Computed values

## H-covered Si(001)-2×1, reaction H* + H* → H2(g) (recombinative desorption) with one atom from each of two neighbouring top atoms that aren't dimerised (SiH-H and GeH-H), 2.36 nm² cell
RPBE//r2SCAN+rVV10 results
remark: r2SCAN+rVV10 missed its lab check on barriers; a lower path may exist
activation energy: 2.22 eV
reverse barrier from the adsorbed products: 2.42 eV

## α-cristobalite SiO2(101) with 4.9 single silanols per nm², reaction O-MoCl4* + NH3 → O-MoCl3(NH2)* + HCl (co-reactant's ligand exchange; following O-H* + MoCl5 → O-MoCl4* + HCl; the grafted Mo is bonded to one O of the surface), 1.63 nm² cell
HSE06-D3(BJ)//r2SCAN+rVV10 with a ωB97M-V cluster correction results
remark: r2SCAN+rVV10 missed its lab check on barriers
surface reaction barrier from the adsorbed reactant, E_act: 1.37 eV
ETS relative to separated reactants: -0.06 eV
reverse barrier from the adsorbed products: 0.20 eV
ΔE‡_overall, largest rise from any state to a subsequent one, desorption step included: 1.68 eV